one Zr atom filling a single Ti vacancy 5.1 Å beneath the Si/Ti-terminated (0001) facet of Ti₅Si₃ / rev-vdW-DF2 (remark: this method missed its lab check on pure metals) / substitution energy of Zr for Ti relative to bulk Zr and bulk Ti -0.11 eV
H in place of one Si atom 2.6 Å below the Si-terminated MnP-type RhSi(011) surface, axes b < a < c / RPBE on rescaled rev-vdW-DF2 geometries (remark: the same calculation in rev-vdW-DF2 missed its lab check on pure metals) / defect formation energy of substitutional H at Si site, referenced to gaseous ½ H₂ and elemental solid Si 2.54 eV / solute segregation energy (zero at the corresponding site 4.2 Å deep, negative where this site is more stable) -0.02 eV